formula & system & theory & remark & electronic reaction energy [eV] & reaction free energy with each gas at 1 bar (200 °C) [eV] & reaction free energy with each gas at 1 bar (300 °C) [eV] & reaction free energy with each gas at 1 bar (400 °C) [eV] \\
\hline
reaction 4 Zn(C2H5)2(g) + RuCl4(g) → Ru(s) + 4 Zn(C2H5)Cl(g) + 4 C2H4(g) + 2 H2(g) & - & r2SCAN+rVV10//rev-vdW-DF2 & this method missed its lab check, putting depositions too far uphill & -2.13 & -5.86 & -6.52 & -7.18 \\
reaction Mo(CH2CHCH2)Cp(CO)2(g) + 6 O3(g) → Mo(s) + 10 CO2(g) + 5 H2(g) & - & r2SCAN+rVV10//rev-vdW-DF2 & this method missed its lab check, putting depositions too far uphill & -46.40 & -51.67 & -52.65 & -53.62 \\
reaction Rh(Me-amd)(CO)2(g) + 5/4 O2(g) → Rh(s) + 2 HCN(g) + 3 CO(g) + CH4(g) + 3/2 H2O(g) & Me-amd: N,N'-dimethylacetamidinate & RPBE//rev-vdW-DF2 & this method missed its lab check, putting depositions too far uphill & -1.16 & -5.21 & -5.96 & -6.71 \\
reaction Ir(acac)(CO)2(g) → Ir(s) + C2H4(g) + 1/2 C2H2(g) + 4 CO(g) + H2(g) & acac: acetylacetonate & optB88-vdW//rev-vdW-DF2 & this method missed its lab check, putting depositions too far uphill & 5.74 & 1.25 & 0.44 & -0.37 \\